Calculated properties

crystal, space group, system, functional, remark, result
3R-moly disulfide, R3m, Si in an interstitial position, HSE06, a lower state may be missing; this method missed its lab check, trap depth Ec − Et (2+/0) 0.28 eV
Mn substituting for B in free-standing single-layer h-BN, -, -, HSE06, the conduction band edge is a weakly bound state; such values missed their lab check, trap depth Ec − Et (+/0) 5.05 eV; trap depth Ec − Et (0/-) 2.30 eV
WO3, P21/c, interstitial Na, HSE06, a lower state may be missing; a less sure level; the host's gap is unsure; this method missed its lab check, trap depth Ec − Et (+/0) 0.18 eV
"molecular O2 trapped interstitially in an amorphous In/Ga/Zn oxide, In:Ga:Zn = 3:1:2", -, "at a site beside a void where it rests at charge 0 as a triplet O2 molecule, with O–Zn bonds of 2.27 Å and 2.13 Å", r2SCAN, "a learned potential made the glass; not checked against measurements, and a related check on crystals missed; one site in one model; includes a lasting rearrangement of the glass; in a larger cell the conduction band may take its electrons", trap depth Ec − Et (-/2-) 0.02 eV
nitrogen incorporated in place of oxygen in a low-density amorphous InGaZnO4 network (mass density 4.75 g/cm³), -, "O site, original bond lengths 1.84 Å (Ga), 2.04 Å (In), 2.11 Å (In)", DD-PBE0, "a learned potential made the glass; not checked against measurements, and a related check on crystals missed; one site in one model", trap depth Ec − Et (+/-) 1.16 eV; trap level Et − Ev (+/-) 2.92 eV
F-for-O substitution in amorphous Ga-Zn oxide with 5 Ga to every 1 Zn, -, "at the position of a host O atom formerly bound to Ga (1.86 Å), Ga (1.86 Å) and Ga (1.95 Å)", HSE06, a learned potential made the glass; not checked against measurements; one site in one model; one of its charges may have a lower form, trap depth Ec − Et (+/-) 0.26 eV
oxygen vacancy in amorphous Sn–Zn–O (Sn:Zn = 1:1), -, "12-site average, 2 Sn + 1 Zn around O", HSE06, "a learned potential made the glass; not checked against measurements; the RPA puts such levels lower in energy; some of its traps are shallow in r2SCAN, and may ionise in a larger cell", "trap depth Ec − Et (2+/0) 0.21 eV; (+2/0) level depth below EC, both charge states fixed at one site 0.25 eV"
F-for-O substitution in amorphous Ga-Zn oxide with 2 Ga to every 1 Zn, -, mean across sites, HSE06 (relaxed in HSE06), a learned potential made the glass; not checked against measurements, trap depth Ec − Et (+/-) -0.24 eV
interstitial O in amorphous In-Ga-Zn-O with an In:Ga:Zn atomic ratio of 4:2:3, -, "site whose q = 0 relaxed structure is a peroxide, cation distances 1.91 Å (Zn) and 2.18 Å (In) for one O, 2.22, 2.28 and 2.31 Å (all In) for the other", r2SCAN, "a learned potential made the glass; not checked against measurements, and a related check on crystals missed; a single hole may be bound too weakly; one site in one model; a lower form of another sort isn't counted", trap depth Ec − Et (0/-) 0.80 eV; trap level Et − Ev (0/-) 0.21 eV
interstitial H in amorphous In-W-Zn-O with an In:W:Zn atomic ratio of 3:1:2, -, "155-atom cell, configuration 2", r2SCAN, a learned potential made the glass; not checked against measurements; the RPA puts such levels lower in energy, "charge transition level ε(+1/-1) below the CBM using the lowest-energy site of each charge state (-1 state restricted to the hydride) -0.43 eV; thermodynamic (+1/-1) level measured downwards from the conduction band minimum, with the site optimized separately for each charge state 0.00 eV"
N-for-O substitution in amorphous In-Zn oxide with 1 In to every 5 Zn, -, O site originally coordinated by two Zn at 2.08 and 2.08 Å and two In at 2.20 and 2.31 Å, HSE06, "a learned potential made the glass; not checked against measurements, and a related check on crystals missed; the RPA puts such levels lower in energy; one site in one model; includes a lasting rearrangement of the glass", trap depth Ec − Et (+/-) 0.61 eV
F-for-O substitution in amorphous Ga-Zn oxide with 1 Ga to every 1 Zn, -, at an O position whose bonds measured 1.84 and 1.89 Å to Ga and 1.91 Å to Zn before the defect was introduced, HISS, a learned potential made the glass; not checked against measurements; one site in one model; one of its charges may have a lower form; includes a lasting rearrangement of the glass, trap depth Ec − Et (+/-) 0.16 eV